{"formula": "ordered BeSe₀.₂₅Te₀.₇₅", "sg": "P4̄m2, #115", "xc": "rSCAN", "remark": "doubtful: it includes the strain energy of another functional's geometry", "formation energy [eV/atom]": -0.6}
{"formula": "MoWSe4", "sg": "P-6m2", "xc": "DFT-LDA", "formation energy [eV/atom]": -0.7}
{"formula": "MnFe2PtGe2", "sg": "P3m1", "xc": "GGA-PBE", "remark": "doubtful: it includes the strain energy of another functional's geometry", "formation energy [eV/atom]": -0.1}
{"formula": "BiSbCl₃I₃", "sg": "P3, #143", "xc": "PBE+D3(BJ)", "formation energy [eV/atom]": -0.9}
{"formula": "ZrMoO₅", "sg": "I4mm, #107", "xc": "r²SCAN", "formation energy [eV/atom]": -2.6}
{"formula": "Hf₂MoN₃", "sg": "P3̄m1, #164", "xc": "LAK", "remark": "doubtful: it includes the strain energy of another functional's geometry", "formation energy [eV/atom]": -1.2}
{"formula": "ErFe₄Co₅Ge₄", "sg": "I4/mcm, #140", "xc": "GGA-PBE", "formation energy [eV/atom]": -0.2}
{"formula": "NaGdSi2O6", "sg": "P-1", "xc": "PBE+U", "formation energy [eV/atom]": -3.3}
{"formula": "Sr₂MoTiO₆", "sg": "P4/mmm, #123", "xc": "DFT-LDA", "formation energy [eV/atom]": -3.2}
{"formula": "TiMn2P", "sg": "I41/amd", "xc": "GGA-PBE", "formation energy [eV/atom]": -0.7}
{"formula": "ordered Ga₀.₅Al₀.₅Sb", "sg": "P4̄m2, #115", "xc": "DFT-LDA", "formation energy [eV/atom]": -0.1}
{"formula": "Cs₂BiSbO₄", "sg": "P1, #1", "xc": "GGA-PBEsol", "formation energy [eV/atom]": -1.5}
{"formula": "HfZr₂GeO₈", "sg": "Amm2, #38", "xc": "WC", "remark": "doubtful: it includes the strain energy of another functional's geometry", "formation energy [eV/atom]": -3.0}
{"formula": "GeZn₆O₇", "sg": "C2/m, #12", "xc": "MACE-MPA-0 (machine-learned potential)", "formation energy [eV/atom]": -1.3}
{"formula": "ordered K₀.₅Li₀.₅NbO₃", "sg": "R3, #146", "xc": "MACE-MPA-0 (machine-learned potential)", "formation energy [eV/atom]": -2.6}
{"formula": "TiPtS4", "sg": "C2/m", "xc": "DFT-LDA", "remark": "doubtful: it includes the strain energy of another functional's geometry", "formation energy [eV/atom]": -1.0}